Calculated properties

Within DFT (LDA), an atomically thin sheet of SnS (-0.75% equibiaxial in-plane strain) is found to have a hole effective mass (harmonic mean over directions) of 0.150 m0.

Within mBJ, BiScO3 (R3c, rhombohedral) (remark: doubtful) is found to have a hole effective mass (harmonic mean over directions) of 2.371 m0.

orthorhombic perovskite BaPbO3 ([100] axis strained uniaxially by +1%) was studied in GLLB-SC (remark: doubtful), where its hole effective mass (harmonic mean over directions) equals 0.715 m0.

ordered Cd0.25Zn0.75O (Amm2, orthorhombic) was studied in DFT (r2SCAN), where its hole effective mass (harmonic mean over directions) equals 0.369 m0.

Within DFT (LDA), Ba3In2O6 (I4/mmm, tetragonal) is found to have a hole effective mass (harmonic mean over directions) of 0.989 m0.

ordered WS0.75Se1.25 (Pm, monoclinic) ([010], [001] shear strain component = +3.6%) was studied in r2SCAN+rVV10, where its hole effective mass (harmonic mean over directions) equals 0.708 m0.

1T-HfSe2 (+1.5% (0001) biaxial strain) was studied in r2SCAN+rVV10, where its hole effective mass (harmonic mean over directions) equals 0.563 m0, its strain energy equals 4.950 meV per atom and its average in-plane stress (tensile positive) equals 2.112 GPa.

GeBi3SbTe7 (P3m1, trigonal) (P = 2 GPa) was studied in DFT-PBE (remark: doubtful: the gap is so narrow that the bands may be inverted), where its hole effective mass (harmonic mean over directions) equals 0.038 m0.